First-principles data

formula	space group	case	method	result
Ag<sub>2</sub>CdSiTe<sub>4</sub>	I-42m, #121	(001) surface plane	DD-RSH-CAM, as a correction to r2SCAN+rVV10	E<sub>vac</sub> − E<sub>VBM</sub> (DD-RSH-CAM) 5.13 eV; electron affinity (EA) from the DD-RSH-CAM hybrid functional 3.81 eV
Sr<sub>6</sub>ZrO<sub>8</sub>	Fm-3m, #225	-	r2SCAN0	E<sub>f</sub> -3.17 eV/atom